Computed values

HZO (HfZrO$_4$) (space group Pc), substitutional tungsten on the hafnium site complexed with an oxygen-site vacancy, polar orthorhombic phase, Hf and Zr in alternate (001) planes, charge +2, on the O site with 2 Hf at 2.13 to 2.25 Å and 2 Zr at 2.13 to 2.26 Å, atom: W with 6 O at 1.85 to 2.19 Å, part of the defect / r2SCAN ΔSCF (remark: such values missed their lab check, which had only other elements; the ground state's spin is unsure) / W 4f core-level binding energy shift relative to substitutional W on the Hf site in charge state +2 -1.74 eV / initial-state W 4f binding-energy shift with respect to the W_Hf defect with charge +2 -1.50 eV / final-state component of the W 4f CLS (vs. W_Hf with q = +2) -0.24 eV